1. aqueous conversion of [Cu(C6H15NO3)(H2O)]²⁺ (trigonal bipyramidal, doublet, ligand bound by 3 alcohol OH and 1 amine N, protonated at coordinated alcohol O ×3) to [Cu(C6H15NO3)(H2O)3]²⁺ (octahedral, doublet, ligand bound by 2 alcohol OH and 1 amine N, protonated at alcohol O and coordinated alcohol O ×2), balanced by liquid water; ligand, in any protonation state: triethanolamine: r2SCAN-D4/SMD//B3LYP-D4 with no outer waters (remark: not checked against measurements; a structure keeps a stray imaginary mode) standard Gibbs energy change at 25 °C 16.7 kJ mol⁻¹
2. AlF₃ (aluminum fluoride), Al recoil, α-AlF₃, CN = 6 (F), 176 atoms, 0 K, knock-on along the Miller–Bravais direction [-0.28 1 -0.72 -0.28], 24° from the closest bond, miss distance 0.8 Å to the F atom 1.6 Å in front, one MD run with 74 eV PKA energy: r²SCAN (remark: not checked against measurements) maximum potential energy along the trajectory relative to the perfect crystal 47.14 eV